Computed values

Crystal & Symmetry & System & Method & Remark & Result \\
\hline
Hf3TiAu4 & Fmm2 & - & r2SCAN & - & θD^el 215.3 K \\
ordered Hf₀.₂₅Ti₀.₇₅O₂ & Cm & neutral O-site vacancy (V_O) (site 1 of 8), relative to the pure elements, supercell of 36 atoms & WC & doubtful: it includes the strain energy of another functional's geometry & formation energy E_f 5.21 eV \\
CeAgGe & - & (112̄0)-oriented slab, around 9 angstroms thick, outermost cerium swapped out for neodymium & PBEsol & - & average nearest-neighbor distance ⟨dNN⟩ 2.733 angstrom; thickness between the outermost atoms 6.897 angstrom; shortest interatomic distance between a substituted site and the remainder of the film 3.038 angstrom \\
ScPd₅Zn₄ & P4/mmm & - & r2SCAN & - & length of lattice vector a 3.189 angstrom; lattice parameter c 14.46 angstrom; ρ 9.467 g/cm^3; average nearest-neighbor distance ⟨dNN⟩ 2.665 angstrom; shortest interatomic contact 2.635 angstrom \\
Ag5In & P-62m & Ga substituting for In, 1 in 6 & r2SCAN & - & length of lattice vector a 5.061 angstrom; lattice parameter c 4.814 angstrom; mean dopant-site bond length (CN = 12) 2.895 angstrom; volume change per atom -0.867 % \\
RbAu₂AsS₄(001) surface & I222 & film 8.6 angstroms in thickness & vdW-DF-C09 & doubtful: it includes the strain energy of another functional's geometry & surface energy 0.29 J m-2 \\
InAl₂Sb₃ & Pm & neutral Al-site vacancy (V_Al) (site 3 of 4), relative to the pure elements, supercell of 24 atoms & r2SCAN & doubtful & formation energy E_f 2.67 eV \\
TiCo6Al5 & Cmmm & (010) surface, 18.1 Å film & HSE12 & - & DOS near EF (about ±0.2 eV) 0.201 states/eV per atom \\